Simulation summary

RbNaPtF6 (space group P312); r²SCAN shifted to the HSE06 gap+SOC; refractive index at 589 nm (across c): 1.48; refractive index at 589 nm (along c): 1.47
CuFeV4O12 (space group C2); r²SCAN+U shifted to the HSE06 gap; refractive index at 589 nm (along b): 2.09; refractive index at 589 nm (at 28° from c): 2.34; refractive index at 589 nm (at 48° from a): 3.12
SrLa2Ta2N6 (space group I4/mmm); r²SCAN shifted to the HSE06 gap; refractive index at 589 nm (across c): 3.16; refractive index at 589 nm (along c): 3.07
Cu4IBr2Cl (space group I-42m); r²SCAN shifted to the HSE06 gap; refractive index at 589 nm (across c): 2.26; refractive index at 589 nm (along c): 2.27
C9H3N3 (space group P21); r²SCAN+rVV10 shifted to the HSE06 gap; refractive index at 589 nm (at 26° from a): 1.51; refractive index at 589 nm (along b): 1.97; refractive index at 589 nm (at 26° from c): 2.03
NaAcP2S6 (space group P-1); r²SCAN shifted to the HSE06 gap; refractive index at 589 nm (at 48° from b): 2.19; refractive index at 589 nm (at 40° from a): 2.26; refractive index at 589 nm (at 35° from c): 2.36
ordered MgTe0.75Se0.25 (space group R3m); r²SCAN+rVV10 shifted to the HSE06 gap; refractive index at 589 nm (across c): 2.36; refractive index at 589 nm (along c): 2.37
C8H4N8Tl2 (space group C2/c); r²SCAN+rVV10 shifted to the HSE06 gap; refractive index at 589 nm (along b): 1.85; refractive index at 589 nm (at 27° from a): 2.08; refractive index at 589 nm (at 54° from c): 2.40